melt-quenched amorphous hafnium silicon lanthanum oxide (Si/(Hf+Si+La) = 0.26, La/(Hf+Si+La) = 0.25) by r2SCAN+rVV10 (remark: a learned potential made the glass) → ⟨Z*⟩ of Hf 4.80 e, ⟨Z*⟩ of La 4.18 e, ⟨Z*⟩ of O -2.27 e, ⟨Z*⟩ of Si 3.40 e